Calculated properties

With r²SCAN, we obtain for orthorhombic Zn2IrBa (Cmcm) a calculated density of 8.30 g/cc, an E_compound − E_competing phases of 51 meV/atom, a cohesive energy (E_coh) of 3.36 eV per atom and a total density of states (TDOS) at E_F of 0.66 per eV per atom. With r²SCAN, we obtain for Ti2TaO6 (P-31m) a calculated density of 6.45 g/cc, an E_compound − E_competing phases of 27 meV/atom and a cohesive energy (E_coh) of 7.01 eV per atom. With r2SCAN+rVV10, we obtain for Mn3GaC (Pm-3m) a calculated density of 6.59 g/cc, an E_compound − E_competing phases of 6 meV/atom, a cohesive energy (E_coh) of 4.40 eV per atom and a total density of states (TDOS) at E_F of 0.47 per eV per atom. Calculations on ZB indium monoarsenide with r2SCAN+rVV10 yield a calculated density of 5.60 g/cc, an E_compound − E_competing phases of -274 meV/atom and a cohesive energy (E_coh) of 3.21 eV per atom. Experiment gives it a density of 5.67 g/cm³ and a cohesive energy of 3.1 eV per atom (298 K). Calculations on AuSbTe (C2/c) with r2SCAN+rVV10 yield a calculated density of 9.09 g/cc, an E_compound − E_competing phases of -35 meV/atom and a cohesive energy (E_coh) of 3.16 eV per atom. With rev-vdW-DF2, we obtain for trigonal Ga2SeS (P3m1) a calculated density of 3.80 g/cc and an E_compound − E_competing phases of 164 meV/atom. With r²SCAN, we obtain for monoclinic Al2La5 (C2/c) a calculated density of 5.64 g/cc, an E_compound − E_competing phases of 50 meV/atom, a cohesive energy (E_coh) of 4.07 eV per atom and a total density of states (TDOS) at E_F of 1.01 per eV per atom. With r²SCAN, we obtain for tetragonal Be3Co (I4/mmm) a calculated density of 4.32 g/cc, an E_compound − E_competing phases of 6 meV/atom and a total density of states (TDOS) at E_F of 0.31 per eV per atom. With r²SCAN, we obtain for triclinic V6Fe4Ca3O24 (P-1) a calculated density of 3.48 g/cc, an E_compound − E_competing phases of 19 meV/atom and a cohesive energy (E_coh) of 5.77 eV per atom. Calculations on RaCa6O(PO4)4 (R-3m) with r²SCAN yield a calculated density of 3.90 g/cc and a cohesive energy (E_coh) of 5.85 eV per atom. Calculations on cubic SnMgLi (F-43m) with r²SCAN yield a calculated density of 3.33 g/cc, an E_compound − E_competing phases of 133 meV/atom, a cohesive energy (E_coh) of 2.39 eV per atom and a total density of states (TDOS) at E_F of 0.54 per eV per atom. Calculations on monoclinic Fe11Zr12Si12 (Pm) (non-spin-polarized) with r²SCAN yield a calculated density of 6.42 g/cc, a cohesive energy (E_coh) of 5.62 eV per atom and a total density of states (TDOS) at E_F of 0.38 per eV per atom. Calculations on cubic Cd32S32F (P-43m) (non-spin-polarized) with r²SCAN yield a calculated density of 5.88 g/cc, a cohesive energy (E_coh) of 2.72 eV per atom and a total density of states (TDOS) at E_F of 0.275 per eV per atom. With r²SCAN, we obtain for orthorhombic CuSm2RbSe4 (Cmcm) a calculated density of 5.79 g/cc and an E_compound − E_competing phases of -25 meV/atom. With r2SCAN+rVV10, we obtain for monoclinic AlCdAgTe3 (Cm) a calculated density of 5.50 g/cc, an E_compound − E_competing phases of 20 meV/atom and a cohesive energy (E_coh) of 3.04 eV per atom. With r²SCAN, we obtain for triclinic NbTi5Mg4O16 (P1) a calculated density of 3.94 g/cc, an E_compound − E_competing phases of 62 meV/atom and a cohesive energy (E_coh) of 6.30 eV per atom. Calculations on UCo2 (Fd-3m) with r²SCAN yield a calculated density of 14.50 g/cc, an E_compound − E_competing phases of 10 meV/atom, a cohesive energy (E_coh) of 5.06 eV per atom and a total density of states (TDOS) at E_F of 0.85 per eV per atom. When it is measured, the density is 13.83 g/cm³ (C15). Calculations on monoclinic Fe2Mg2Ge2N (C2/m) with r²SCAN yield a calculated density of 5.20 g/cc, an E_compound − E_competing phases of 176 meV/atom, a cohesive energy (E_coh) of 3.83 eV per atom and a total density of states (TDOS) at E_F of 0.27 per eV per atom. With r²SCAN, we obtain for cubic ZrHf3N3 (I-43m) a calculated density of 11.86 g/cc, an E_compound − E_competing phases of 68 meV/atom, a cohesive energy (E_coh) of 7.24 eV per atom and a total density of states (TDOS) at E_F of 0.45 per eV per atom. With r²SCAN, we obtain for tetragonal Co6Fe (I4/mmm) a calculated density of 8.76 g/cc, an E_compound − E_competing phases of 3 meV/atom, a cohesive energy (E_coh) of 4.78 eV per atom and a total density of states (TDOS) at E_F of 0.80 per eV per atom. With r²SCAN, we obtain for orthorhombic Be2Rb2Si2O7 (Pnn2) a calculated density of 3.11 g/cc, an E_compound − E_competing phases of -1 meV/atom and a cohesive energy (E_coh) of 5.76 eV per atom. Experimentally, it has a density of 3.2 g/cm³ (single crystal). With r²SCAN, we obtain for V4P3 (Cmcm) a calculated density of 5.33 g/cc, an E_compound − E_competing phases of -12 meV/atom, a cohesive energy (E_coh) of 5.06 eV per atom and a total density of states (TDOS) at E_F of 0.57 per eV per atom. Calculations on Lu2Zr2O7 (P-1) (no spin) with r2SCAN+rVV10 yield a calculated density of 6.71 g/cc and a cohesive energy (E_coh) of 7.49 eV per atom. Calculations on Au5ZnGa (Cmcm) with r²SCAN yield a calculated density of 15.34 g/cc, an E_compound − E_competing phases of 23 meV/atom, a cohesive energy (E_coh) of 3.19 eV per atom and a total density of states (TDOS) at E_F of 0.27 per eV per atom. Calculations on hexagonal GaSbO2 (P63/mmc) (non-spin-polarized) with r²SCAN yield a calculated density of 6.82 g/cc, a cohesive energy (E_coh) of 4.16 eV per atom and a total density of states (TDOS) at E_F of 0.131 per eV per atom. With r2SCAN+rVV10, we obtain for trigonal AuGdTe2 (P3m1) a calculated density of 8.25 g/cc, an E_compound − E_competing phases of 103 meV/atom and a cohesive energy (E_coh) of 4.23 eV per atom. Calculations on LaFeNi8Ge4 (Fmm2) with r²SCAN yield a calculated density of 8.52 g/cc, an E_compound − E_competing phases of 54 meV/atom, a cohesive energy (E_coh) of 4.73 eV per atom and a total density of states (TDOS) at E_F of 0.73 per eV per atom. With r²SCAN, we obtain for orthorhombic Pb3Co2Fe (Pmma) a calculated density of 10.90 g/cc, an E_compound − E_competing phases of 416 meV/atom, a cohesive energy (E_coh) of 3.42 eV per atom and a total density of states (TDOS) at E_F of 0.56 per eV per atom. Calculations on monoclinic Ga8Ge3SbBr32 (C2/m) with rev-vdW-DF2 yield a calculated density of 3.96 g/cc and an E_compound − E_competing phases of 34 meV/atom. With revTPSS, we obtain for cubic Al7Cr (Fm-3m) a calculated density of 3.24 g/cc and a total density of states (TDOS) at E_F of 0.49 per eV per atom. When Al7Cr (orthorhombic) is measured, the density is 3.027 g/cm³ (X-ray). With r²SCAN, we obtain for orthorhombic AlNi2Y2 (Immm) a calculated density of 5.73 g/cc, an E_compound − E_competing phases of -11 meV/atom, a cohesive energy (E_coh) of 4.75 eV per atom and a total density of states (TDOS) at E_F of 0.58 per eV per atom. With r2SCAN+rVV10, we obtain for rhombohedral Sc5C (R-3m) a calculated density of 3.05 g/cc, an E_compound − E_competing phases of 38 meV/atom, a cohesive energy (E_coh) of 5.05 eV per atom and a total density of states (TDOS) at E_F of 0.71 per eV per atom.